Simulation summary

At the r2SCAN+SOC level, Cd2SeTe in P3m1 shows a theoretical bandgap energy of 0.35 eV. At the DFT-r2SCAN level, ordered Mg0.8Zn0.2O in I4/mmm (+2.4% biaxial strain in the (001) plane) shows a V/N of 9.6 Å3/atom. At the DFT-r2SCAN level, ordered InP0.25As0.25Sb0.5 in P-42m shows a V/N of 31.0 Å3/atom. At the DFT-PBEsol level, CuIn in P63/mmc (at 10 GPa) shows an electronic DOS in a window of about ±0.2 eV centered on the Fermi energy of 0.417 states/eV per atom and an average vF of 10.55 10⁵ m/s. According to PET-OMat-S (machine-learned potential), BiInNi in P63mc has a compression modulus of 62 GPa. At the DFT-r2SCAN level, Ga3AlP3Sb in R3m shows a ρ_calc of 4.190 g/cm3, a mean NN distance of 2.391 Å, a lattice parameter a of 3.977 Å, a unit cell dimension c of 39.12 Å and an average P-site bond length (4 nearest neighbors) of 2.400 Å. At the DFT (LDA) level, ordered Mg0.5Cd0.5O in Pmmn shows a formation energy of -2.10 eV per atom. At the DFT-PBEsol level, AlCu2Pt in F-43m shows a V/N of 13.0 Å3/atom. According to DD-RSH-CAM, PbCdF6 in R-3 (-1.5% biaxial strain in the (0001) plane) has a theoretical bandgap energy of 7.51 eV. According to DFT (LDA), Ga4PAs2Bi in Amm2 has a formation energy of -0.20 eV per atom. At the WC level, MgHgS2 in R-3m (-0.5% biaxial strain in the (0001) plane) shows a V/N of 23.6 Å3/atom. According to MACE-MPA-0 (machine-learned potential), GaGd3O in Pm-3m (-2.4% uniaxial strain along [001]) (remark: not the ground state) has a V/N of 21.8 Å3/atom. According to DFT-HSE06, ThAg2Rb2S4 in C2/m has a theoretical bandgap energy of 2.41 eV. At the DFT-r2SCAN level, Ba2PSbO6 in Fm-3m shows a CBM effective mass of 0.39 m0. According to DFT-r2SCAN, Ga2ZrLuLa in I-4m2 (at 4 GPa) has a V/N of 23.6 Å3/atom. According to DFT-r2SCAN, Cs2SbOCl5 in I4mm (remark: without LO-TO splitting) has a highest optical phonon frequency at Γ of 776 cm-1. At the DFT-r2SCAN level, ordered ZrSe0.25S0.75 in I4mm (remark: doubtful) shows a ZrS–ZrSe mixing energy (P4/nmm endmembers as reference) of 16.62 meV/atom. According to DFT (LDA), CuAgCl6 in R-3 has an electronic DOS in a window of about ±0.2 eV centered on the Fermi energy of 1.015 states/eV per atom, a VRH shear modulus G of 7.23 GPa, a VRH Young's modulus of 20.29 GPa, an elastic tensor component C11 of 43.20 GPa, an elastic tensor component C12 of 22.06 GPa and an elastic tensor component C13 of 37.71 GPa. According to DFT-PBEsol, ordered MoGe0.25Si1.75 in Pmm2 has a lowest Γ-point phonon frequency excluding acoustic modes (imaginary reported as negative) of 168.0 cm-1, a λep of 0.098 and an electronic MFP λe (T = 300 K) of 32.78 nm. According to DFT-PBEsol, Mg2CaP2 in P-3m1 (-3.6% uniaxial strain along [0001]) (remark: without LO-TO splitting) has a highest optical phonon frequency at Γ of 325 cm-1. According to DFT-r2SCAN, Mg3CdSe2Te2 in R3m (remark: doubtful: two programs disagree under PBEsol) has a unit cell dimension c of 43.26 Å. At the DFT (LDA) level, MgRuO4 in Pnc2 (+0.8% biaxial strain in the (001) plane) shows an electronic DOS in a window of about ±0.4 eV centered on the Fermi energy of 0.600 states/eV per atom, an energy difference ΔE with respect to the unstrained lattice of 0.810 meV/atom and a ⟨σ∥⟩ (tension positive) of 2.004 GPa. According to optB86b-vdW, ZnRhHf4 in P4/mmm (+3% biaxial strain in the (001) plane) has a theoretical bandgap energy of 0.00 eV. At the DFT-PBEsol level, ScRbC2S5O in P1 shows a compression modulus of 22 GPa.